TASK run on C replacing O, plus added F, near the interface of an amorphous Al2O3 layer on amorphous InGaZnO4, at a depth of 6.3 Å in amorphous InGaZnO4 from interface 2 (remark: one site in one model; shallow levels aren't counted; includes a wider rearrangement of the stack; its depth differs with its charge) finished: thermodynamically stable charge state with EF at the valence band maximum of amorphous InGaZnO4 = 5 e